DFT results

Within HSE06, interstitial O near the interface of amorphous ZrO2 on amorphous Al2O3 (1.5 Å into the amorphous Al2O3 from interface 1, bonded to 1 Al + 3 Zr at charge +2, bonded to 3 Al + 1 Zr at charge -2) (remark: one site in one model; the defect moves or rebonds away from this site; its depth differs with its charge; this method missed its lab check) is found to have a thermodynamic charge-state transition energy (+2/0) measured from the valence band top of amorphous ZrO$_2$ of 1.09 eV, a (+2/0) charge transition level below the CBM of amorphous ZrO$_2$ of 3.97 eV, a thermodynamic charge-state transition energy (+2/0) measured from the valence band top of amorphous Al$_2$O$_3$ of 1.09 eV and a (+2/0) charge transition level below the CBM of amorphous Al$_2$O$_3$ of 4.35 eV.